DFT results

Within PBEsol, NiAl (CsCl-type) Σ9[1-10](221) STGB with Ta on Al sites (solute concentration per unit boundary area: 1.35 nm⁻²) (remark: not checked against measurements; a lower structure may exist) is found to have a lowest segregation energy relative to the same kind of site in bulk NiAl (negative if bound) of -0.70 eV.